Calculated properties

AlPd3Ag5 (space group No. 44) | r2SCAN | volume 16.1 Å³ per atom